optB88-vdW//r2SCAN+rVV10 gives the reaction HfI4 → HfI3* + I* on NH2/NH-terminated amorphous Si3N4 (4.3 NH2/nm², 4.3 NH/nm²) (lateral cell area: 1.16 nm²) (remark: r2SCAN+rVV10 missed its lab check on barriers; its edge-sharing tetrahedra may be unusually reactive; one patch of a glass that a learned potential made; the saddle may be that of another motion; the slab has a lower form) a transition-state energy (relative to the separated reactants) of -0.61 eV.